DFT results

According to HSE06, the Sc-vacancy pair (Sc_Hf–V_O) in ferroelectric orthorhombic HfO2 (charge +2, spin 1/2, on the O site with 3 Hf at a mean 2.10 Å, about C1 symmetry, nucleus: O with 3 Hf at 2.03 to 2.26 Å, 2.54 Å from the atom with the most spin) (remark: the electron may be partly the host's own) has a ¹⁷O HFC principal value A_ii (lowest in magnitude) of 1.40 MHz, a ¹⁷O principal hyperfine coupling constant (middle by magnitude) of 1.76 MHz, a ¹⁷O A-tensor eigenvalue of largest magnitude of -53.9 MHz and an A_iso^core(¹⁷O) of 15.7 MHz.
According to HSE06, the Nb-Sc pair (Nb_Zr–Sc_Zr) in monoclinic ZrO2 (P21/c, #14) (charge -1, spin 1/2, about C1 symmetry, nucleus: O with 1 Nb at 1.96 Å, 1 Sc at 2.11 Å and 1 Zr at 2.12 Å, 1.96 Å from the atom with the most spin) has a ¹⁷O HFC principal value A_ii (lowest in magnitude) of -5.31 MHz, a ¹⁷O principal hyperfine coupling constant (middle by magnitude) of 6.43 MHz, a ¹⁷O A-tensor eigenvalue of largest magnitude of 10.9 MHz and an A_iso^core(¹⁷O) of 0.38 MHz.
At the HSE06 level, a Tc-for-Al substitution in alpha-Al2O3 (charge +3, spin 1/2, about C1 symmetry, nucleus: O with 1 Tc at 1.84 Å and 3 Al at 1.93 to 2.16 Å, 1.84 Å from the atom with the most spin) shows a ¹⁷O HFC principal value A_ii (lowest in magnitude) of 7.45 MHz, a ¹⁷O principal hyperfine coupling constant (middle by magnitude) of 16.5 MHz, a ¹⁷O A-tensor eigenvalue of largest magnitude of -34.8 MHz and an A_iso^core(¹⁷O) of 7.97 MHz.
At the HSE06 level, the F-H pair (F_O–H_i) in tetragonal HfSiO4 (I41/amd, #141) (charge +1, spin 1/2, about C1 symmetry, nucleus: O with 1 Si at 1.60 Å and 2 Hf at 2.20 to 2.24 Å, 2.61 Å from the atom with the most spin) (remark: this charge is never the stable one) shows a ¹⁷O HFC principal value A_ii (lowest in magnitude) of -4.15 MHz, a ¹⁷O principal hyperfine coupling constant (middle by magnitude) of -4.23 MHz, a ¹⁷O A-tensor eigenvalue of largest magnitude of -15.6 MHz and an A_iso^core(¹⁷O) of 2.74 MHz.
At the HSE06 level, Hf on Si's site next to Hf on Si's site in alpha-quartz SiO2 (P3221) (charge +1, spin 1/2, about C1 symmetry, nucleus: O with 1 Si at 1.62 Å and 1 Hf at 1.93 Å, 2.47 Å from the atom with the most spin) shows a ¹⁷O HFC principal value A_ii (lowest in magnitude) of -7.63 MHz, a ¹⁷O principal hyperfine coupling constant (middle by magnitude) of -8.13 MHz, a ¹⁷O A-tensor eigenvalue of largest magnitude of -45.8 MHz and an A_iso^core(¹⁷O) of 10.3 MHz.